Calculations on single-layer lead iodide on a hafnium nitride (100) electrode with r²SCAN+rVV10 with HSE06 band edges (remark: the sheet didn't stay whole; this method failed a lab check: a barrier's change between two contacts, against spectra) yield a φ$_{Bp}$ of 2.324 eV.
Calculations on a barium zincate (10-10)/bismuth oxyselenide (101) stack with r²SCAN+rVV10 yield an ideal work of separation (W$_{sep}$) of 1.12 J/m², a shortest nearest-neighbor distance across the interface of 2.00 Å and a dipole-induced potential shift at the interface of -0.68 eV.
Calculations on cadmium tin phosphide (110) grown on indium phosphide (110) with r²SCAN+rVV10 with HSE06 band edges (remark: not checked against measurements) yield a VBO (CdSnP$_{2}$ − InP) of 0.04 eV and a CBO (CdSnP$_{2}$ − InP) of -0.14 eV.
Calculations on CuAu(101) on Si2N2O(010) (sinoite structure) with r²SCAN+rVV10 with HSE06 band edges yield a φ$_{Bn}$ of 4.17 eV.